Compound & Symmetry & Theory & Result \\
\hline
monoclinic Cs2U2O5F2 & C2/m, no. 12 & r²SCAN+U & Bader volume averaged over Cs sites 35.5 Å^3; Bader volume averaged over U sites 16.4 Å^3; Bader volume averaged over O sites 17.4 Å^3; Bader volume averaged over F sites 17.0 Å^3 \\
orthorhombic C10H13Br2N & Fdd2, no. 43 & HSE06 & calculated Eg 4.10 eV \\
tetragonal Ni7GeP2 & I4/mmm, no. 139 & r²SCAN & formation enthalpy -0.43 eV/atom \\
Ni8Pt2Ge & C2/m & r²SCAN & μ_0M_s 0.45 T; spin polarization ratio at the Fermi level -62 % \\
monoclinic CsCrH4 & C2/m, no. 12 & r²SCAN & formation enthalpy -0.13 eV/atom \\
Ca2ScPt2 & C2/c & r²SCAN & λ at the reflectance dip 420 nm; reflectance R(λ_dip) 34 % \\
orthorhombic Zr2Ni2Si3 & Cmcm, no. 63 & r²SCAN & real part ε1 of the complex permittivity for 633 nm light 3.7; imaginary part of the dielectric function at 633 nm 23 \\
trigonal Mg6Pd10Ag & P-31m, no. 162 & r²SCAN & formation enthalpy -0.51 eV/atom \\
Sr2RhPd3Bi4 & P-4m2 & r²SCAN+rVV10 & interband ε2 at 3 eV 7.7; interband ε2 at 5 eV 7.9 \\
orthorhombic ScZrRu & Cmcm, no. 63 & r²SCAN & 3d-projected electron count per Sc site in the occupied bands 1.7; barycentre of the filled part of the Sc 3d band referenced to the Fermi energy -1.93 eV; 4d-projected electron count per Zr site in the occupied bands 3.1; barycentre of the filled part of the Zr 4d band referenced to the Fermi energy -1.90 eV; 4d-projected electron count per Ru site in the occupied bands 7.5; barycentre of the filled part of the Ru 4d band referenced to the Fermi energy -2.29 eV \\
In7Ga4 & P-6m2 & r²SCAN & 5s-projected electron count per In site in the occupied bands 1.2; barycentre of the filled part of the In 5s band referenced to the Fermi energy -4.71 eV; 5p-projected electron count per In site in the occupied bands 1.6; barycentre of the filled part of the In 5p band referenced to the Fermi energy -3.74 eV; 4s-projected electron count per Ga site in the occupied bands 1.2; barycentre of the filled part of the Ga 4s band referenced to the Fermi energy -5.77 eV \\
triclinic Ba6Co5O15 & P1, no. 1 & r²SCAN+U & pressure coefficient of the band gap dE_g/dP -19.7 meV/GPa; calculated bandgap volume deformation potential αV 2.09 eV; calculated slope of the minimum direct gap vs. ln(V/V0) 2.04 eV; logarithmic volume derivative of the magnetic moment 0.61; bulk modulus −V(∂P/∂V) 106 GPa \\
SrZnSi2 & Cmcm & r²SCAN & volume per atom 20.6 Å³/atom \\
rhombohedral Ba2BiSbO6 & R-3, no. 148 & r²SCAN & hole effective mass in the ab plane 0.80 m_0; mh* along c 0.82 m_0 \\
orthorhombic ZrNb2P & Cmcm, no. 63 & r²SCAN & density of electronic states at εF 0.41 per eV per atom \\
orthorhombic Zr3InN & Cmcm, no. 63 & r²SCAN & shear modulus of elasticity 78.6 GPa; elastic modulus 197 GPa; Poisson's ratio (μ) 0.26; density ρ 7.21 g/cc; bulk modulus −V(∂P/∂V) 132 GPa; universal anisotropic index 0.34 \\
monoclinic MgAuF6 & C2/c, no. 15 & r²SCAN shifted to the HSE06 gap & refractive index at 589 nm for light polarized at 30° to a 1.79; index of refraction for b-polarized light (589 nm) 1.87; 589 nm refractive index for polarization 29° off the c-axis 1.94 \\
monoclinic Zn2GaAl2 & C2/m, no. 12 & r²SCAN & orbital-resolved DOS at EF for Zn 3d (eV⁻¹ per Zn atom) 0.014; orbital-resolved DOS at EF for Ga 4s (eV⁻¹ per Ga atom) 0.11; orbital-resolved DOS at EF for Ga 4p (eV⁻¹ per Ga atom) 0.34; orbital-resolved DOS at EF for Al 3p (eV⁻¹ per Al atom) 0.29 \\
orthorhombic RuZn5 & Cmmm, no. 65 & r²SCAN & Bader volume averaged over Ru sites 17.5 Å^3; Bader volume averaged over Zn sites 12.9 Å^3 \\
orthorhombic Ca6Ni2Cu & Immm, no. 71 & r²SCAN & interstitial electron count per f.u. 0.85 \\
rhombohedral Sr3RhO6 & R-3, no. 148 & r²SCAN & pressure coefficient of the band gap dE_g/dP 7.2 meV/GPa; calculated bandgap volume deformation potential αV -0.70 eV; calculated slope of the minimum direct gap vs. ln(V/V0) -0.87 eV; logarithmic volume derivative of the magnetic moment 0.11; bulk modulus −V(∂P/∂V) 97.2 GPa \\
hexagonal Y6GaSn2 & P-62m, no. 189 & r²SCAN & minimum yttrium–gallium bond distance d_min 2.97 Å; minimum yttrium–tin bond distance d_min 3.17 Å \\
trigonal Ba3In2WO9 & P-3m1, no. 164 & r²SCAN & electronic band gap at the r2SCAN level without SOC 2.85 eV \\
triclinic C16H4F10N4 & P-1, no. 2 & r²SCAN+rVV10 & electron effective mass m* 3.80 m_0 \\